Calculated properties

TiO2(110) (rutile, initially clean) + 2.6 HCl(ads) per nm², surface unit cell of 1.15 nm² by HSE06//r2SCAN+rVV10 (remark: sensitive to the slab's thickness) => change in the vacuum level from the unmodified surface, with potentials aligned deep in the slab 0.45 eV
initially bare α-quartz SiO2(0001), closed by siloxane bridges, after adsorbing 3.5 HCl per nm², 1.44 nm² cell by HSE06//r2SCAN+rVV10 (remark: a rebuilt layer, which a real surface needn't reach) => change in the vacuum level from the unmodified surface, with potentials aligned deep in the slab -0.51 eV
initially bare α-Al2O3(0001), after adsorbing 7.3 HCl per nm², 1.37 nm² cell by HSE06//r2SCAN+rVV10 (remark: a rebuilt layer, which a real surface needn't reach) => change in the vacuum level from the unmodified surface, with potentials aligned deep in the slab 2.58 eV
La2O3 (0001) facet (hexagonal phase, hydroxylated with OH, rearranged) after an areal HF uptake of 0.8 nm⁻², surface unit cell of 1.20 nm² by rev-vdW-DF2//r2SCAN+rVV10 (remark: a rebuilt layer, which a real surface needn't reach) => change in the vacuum level from the unmodified surface, with potentials aligned deep in the slab 0.09 eV
initially bare InP(110), after adsorbing 10.9 H per nm², 1.47 nm² cell by HSE06//r2SCAN+rVV10 (remark: a rebuilt layer, which a real surface needn't reach; r2SCAN+rVV10 missed its lab check on level shifts) => change in the vacuum level from the unmodified surface, with potentials aligned deep in the slab 0.25 eV
hydroxylated m-HfO2(001) (7.6 bridging OH/nm²) after adsorption of 3.8 HF/nm², surface unit cell of 1.05 nm² by r2SCAN+rVV10 => change in the vacuum level from the unmodified surface, with potentials aligned deep in the slab 0.19 eV
wurtzite ZnO(0001) hydroxylated with 5.6 bridging OH per nm², after substitution of 5.5 OH per nm² by Br, surface unit cell of 1.08 nm² by rev-vdW-DF2//r2SCAN+rVV10 (remark: the polar slab has an unscreened field) => change in the vacuum level from the unmodified surface, with potentials aligned deep in the slab 2.75 eV
surface obtained from the bare (111) face of bixbyite-structured Y2O3 by exchanging 4.6 O per nm² for 2 Cl apiece, surface unit cell of 1.94 nm² by r2SCAN+rVV10 (remark: a rebuilt layer, which a real surface needn't reach) => change in the vacuum level from the unmodified surface, with potentials aligned deep in the slab 1.29 eV
hydroxylated rutile SnO2(110), with 4.7 terminal OH and 4.7 bridging OH per nm², after adsorbing 4.7 HCl per nm², surface unit cell of 1.29 nm² by HSE06//r2SCAN+rVV10 (remark: sensitive to the slab's thickness) => change in the vacuum level from the unmodified surface, with potentials aligned deep in the slab 0.69 eV
a rearranged form of bare β-Ga2O3(010), after replacing 5.1 O per nm² by 2 F each, 1.37 nm² cell by r2SCAN+rVV10 (remark: a rebuilt layer, which a real surface needn't reach) => change in the vacuum level from the unmodified surface, with potentials aligned deep in the slab 0.11 eV
AlN(10-10), with one OH on each top Al and one H on each top N, after adsorbing 1.1 HF per nm², surface unit cell of 0.93 nm² by r2SCAN+rVV10 (remark: a rebuilt layer, which a real surface needn't reach; the starting surface has a lower form) => change in the vacuum level from the unmodified surface, with potentials aligned deep in the slab -0.86 eV
hydroxylated bixbyite In2O3(111) (3.4 bridging OH nm⁻²) after exchange of 0.6 OH nm⁻² for F, surface unit cell of 1.78 nm² by RPBE//r2SCAN+rVV10 => change in the vacuum level from the unmodified surface, with potentials aligned deep in the slab 0.24 eV
initially clean MgO(100) with 5.7 nm⁻² of O replaced, each by 2 Br, surface unit cell of 1.41 nm² by rev-vdW-DF2//r2SCAN+rVV10 (remark: a rebuilt layer, which a real surface needn't reach) => change in the vacuum level from the unmodified surface, with potentials aligned deep in the slab 1.89 eV
Si0.5Ge0.5(100), with OH on each dimer's Si and H on its Ge, on alternate sides of the row, after replacing 2.4 OH per nm² by Cl, 1.23 nm² cell by r2SCAN+rVV10 (remark: one random arrangement of the alloy; this method missed its lab check on level shifts) => change in the vacuum level from the unmodified surface, with potentials aligned deep in the slab 0.70 eV
Si(100)-(2×1), with one H on each dimer atom, after adsorbing 0.8 HCl per nm², 1.18 nm² cell by RPBE//r2SCAN+rVV10 (remark: a rebuilt layer, which a real surface needn't reach; r2SCAN+rVV10 missed its lab check on level shifts) => change in the vacuum level from the unmodified surface, with potentials aligned deep in the slab 0.20 eV
monolayer MoS2 with 2.9 F per nm² adsorbed, surface unit cell of 1.40 nm² by rev-vdW-DF2//r2SCAN+rVV10 (remark: a rebuilt layer, which a real surface needn't reach; its electronic state is in doubt) => change in the vacuum level from the unmodified surface, with potentials aligned deep in the slab 0.19 eV
previously adsorbate-free (10-10) face of GaN loaded with 4.1 HF per square nanometer, surface unit cell of 0.99 nm² by HSE06//r2SCAN+rVV10 => change in the vacuum level from the unmodified surface, with potentials aligned deep in the slab 1.57 eV
initially bare β-Si3N4(10-10) surface after substitution of 3 Cl for each of 3.0 N atoms per nm², surface unit cell of 1.32 nm² by RPBE//r2SCAN+rVV10 (remark: a rebuilt layer, which a real surface needn't reach; this coverage is unstable against its neighbours, or a lower structure was missed) => change in the vacuum level from the unmodified surface, with potentials aligned deep in the slab 0.00 eV
initially bare α-MoO3(010), after replacing 10.8 O per nm² by 2 F each, 1.29 nm² cell by r2SCAN+rVV10 (remark: a rebuilt layer, which a real surface needn't reach; the slab may be too thin) => change in the vacuum level from the unmodified surface, with potentials aligned deep in the slab -1.46 eV
initially bare amorphous InGaZnO4, after replacing 12.0 O per nm² by S, 1.16 nm² cell by r2SCAN+rVV10 (remark: a rebuilt layer, which a real surface needn't reach; one patch of a glass that a learned potential made; the slab may be too thin) => change in the vacuum level from the unmodified surface, with potentials aligned deep in the slab 0.36 eV
N adsorbed on clean Ge(100)-p(2×2) with tilted dimers, 6.3 atoms/nm², surface unit cell of 1.28 nm² by RPBE//r2SCAN+rVV10 (remark: a rebuilt layer, which a real surface needn't reach; r2SCAN+rVV10 missed its lab check on level shifts) => change in the vacuum level from the unmodified surface, with potentials aligned deep in the slab -0.08 eV